At the DFT (LDA) level, HgMn5Se2Te4 (P3m1, #156) shows a calculated E_g of 0.00 eV.

At the DFT-PBE level, NbWSSe3 (P3m1, #156) shows a calculated E_g of 0.00 eV.

According to DFT-r2SCAN, HfTi3VN5 (Cm, #8) (+1% biaxial strain in the (100) plane) has a lattice parameter a of 9.979 Å, a lattice parameter b of 3.067 Å, a c-axis length of 7.509 Å, a mass per unit volume of 7.379 g/cm³, a mean nearest-neighbour distance of 2.076 Å and a shortest Hf–neighbor distance in the first coordination shell of 2.131 Å.

According to DFT-PBE, LiNiO2 (P4/mmm, #123) (+1.5% biaxial strain in the (110) plane) has an average volume per atom of 8.2 Å³ per atom.

According to PET-OMAD-S (machine-learned potential), spinel TiS2 has a minimum optical phonon frequency ω_min at the Γ point (imaginary modes negative) of 98.68 1/cm.

According to DFT (LDA), GaB3N3As (Cm, #8) (remark: doubtful: the gap is so narrow that the bands may be inverted) has a directionally averaged hole effective mass (harmonic mean) of 0.383 m_e.

According to PET-OMat-S (machine-learned potential), LiIrAu (Imma, #74) has an average volume per atom of 17.9 Å³ per atom.

At the PW91 level, GeSi2O6 (C2) (-2.4% uniaxial strain along [001], other dimensions held) shows a directionally averaged hole effective mass (harmonic mean) of 3.158 m_e, an energy relative to the unstrained structure of 2.839 meV per atom and a uniaxial stress (+ tensile, − compressive) of -2.969 GPa.